Calculated properties

r2SCAN+D3(BJ) run on AlGaS2 (space group No. 8) finished: E_f = -0.9 eV/atom